According to r²SCAN, an extra Ir atom in amorphous Nb2O5 (charge +3, mean over cells) (remark: a learned potential made the glass; a saddle is unconfirmed) has a Q_Bader(Ir) at the saddle point of the migration path of 1.48 e, a total magnetisation at the diffusion saddle point of 0.0 μ_B, a first-neighbor distance of Ir at the saddle point for migration of 1.95 angstrom and a strain energy of the glass at the transition state of migration of 4.65 eV.

At the r²SCAN level, Ir_i diffusion in cubic N1 Zr1 [Fm-3m] shows a net Bader charge of the Ir atom in the transition state of -0.30 e, a m_Ir at the TS of 0 μ_B, a relaxation volume at the saddle point of 25.6 Å^3, a d_min(Ir-N) at the TS of 2.02 angstrom and a d_min(Ir-Zr) at the TS of 2.26 angstrom.

According to r²SCAN, vacancy-assisted iridium migration in orthorhombic Rh1 Si1 [Pnma] (Ir on an Si site next to an Si vacancy, the lowest-energy complex having Ir shifted to Rh's site, axis order b < a < c) has a Bader charge of Ir in the lowest-energy configuration of -1.23 e, a m_Ir, lowest-energy state of 0 μ_B, a relaxation volume Ω_rel of the lowest-energy state of -0.6 Å^3, a shortest Ir-Si distance in the lowest-energy state of 2.32 angstrom and a shortest Ir-Rh distance in the lowest-energy state of 2.49 angstrom.